First-principles data

When TeO(OH)⁻ formation by electron attachment to gas-phase TeO2(OH) with loss of a neutral oxygen atom is calculated with ωB97M-V//ωB97X-D3(BJ) (remark: not checked against measurements), the thermochemical threshold energy at 0 K is 0.82 eV.
We ran ωB97M-V//ωB97X-D3(BJ) on the reaction HSO2(g) + e⁻ → SO2⁺(g) + H⁻(g) + e⁻ (remark: not checked against measurements) and found that its thermochemical threshold energy at 0 K is 12.32 eV.
When dissociative electron attachment to gas-phase PO2I yielding I⁻ and PO2 is calculated with CCSD(T)//ωB97X-D3(BJ) (remark: not checked against measurements), the thermochemical threshold energy at 0 K is -0.80 eV.
When the reaction Ru(CO)3(NH3)(g) + e⁻ → Ru(CO)2(NH3)(g) + CO⁺(g) + 2e⁻ is calculated with r2SCAN-D4//ωB97X-D3(BJ) (remark: not checked against measurements), the thermochemical threshold energy at 0 K is 15.78 eV.
We ran PBE0-D3(BJ)//ωB97X-D3(BJ) on the gas-phase dissociative electron attachment e⁻ + Ti(NH2)2(NMe2) → Ti(NH2)2⁻ + NMe2 (remark: not checked against measurements) and found that its thermochemical threshold energy at 0 K is 3.17 eV.
We ran r2SCAN-D4//ωB97X-D3(BJ) on the gas-phase dissociative ionization e⁻ + Ru(allyl)Cl(CO)2 → Ru(allyl)Cl(CO)⁺ + CO + 2 e⁻ (remark: not checked against measurements) and found that its thermochemical threshold energy at 0 K is 9.58 eV.
We ran CCSD(T)//ωB97X-D3(BJ) on the gas-phase dissociative ionization e⁻ + Et2O → CH3CH2OCH2CH2⁺ (rearranged) + H + 2 e⁻ (parent molecule: diethyl ether) and found that its thermochemical threshold energy at 0 K is 10.15 eV.
We ran B2GP-PLYP-D3(BJ)//ωB97X-D3(BJ) on the gas-phase dissociative ionization e⁻ + Mo(EtCp)(CO)(NO) → Mo(CO)(NO) + EtCp⁺ + 2 e⁻ (remark: not checked against measurements; the double hybrid and the other functionals disagree; a ground state's spin is unsure; spin-contaminated) and found that its thermochemical threshold energy at 0 K is 13.50 eV.
We ran PBE0-D3(BJ)//ωB97X-D3(BJ) on the reaction SF3Br(g) + e⁻ → SF3⁺(g) + Br⁻(g) + e⁻ (remark: not checked against measurements) and found that its thermochemical threshold energy at 0 K is 6.97 eV.
When the gas-phase dissociative ionization e⁻ + W(CO)4(SMe2) → W(CO)4 + Me2S⁺ + 2 e⁻ is calculated with PBE0-D3(BJ)//ωB97X-D3(BJ) (remark: not checked against measurements), the thermochemical threshold energy at 0 K is 10.21 eV.
We ran PBE0-D3(BJ)//ωB97X-D3(BJ) on the gas-phase dissociative electron attachment e⁻ + SiCpF → SiCp⁻ (rearranged) + F (remark: not checked against measurements; a ground state's spin is unsure) and found that its thermochemical threshold energy at 0 K is 5.50 eV.
When e + AsOCl2 → Cl + AsOCl+ + 2e (dissociative ionization, gas phase) is calculated with r2SCAN-D4//ωB97X-D3(BJ) (remark: not checked against measurements), the thermochemical threshold energy at 0 K is 12.13 eV.